Calculated properties

[ωB97M-V//r2SCAN+rVV10] α-cristobalite SiO2(101) with single silanols (one OH per surface Si) at 4.9 per nm², reaction O-InMe(dmp)* + O3 → O-In(dmp)(OOOMe)* (oxidant's insertion; following O-H* + InMe2(dmp) → O-InMe(dmp)* + CH4; the grafted In is bonded to one O of the surface; dmp = 3-dimethylaminopropyl), 1.63 nm² slab cell (remark: not checked against measurements; an electron probably moves on adsorption; the surface has already gained unpaired spins): E_ads of the unreacted molecule (negative = bound) = -0.39 eV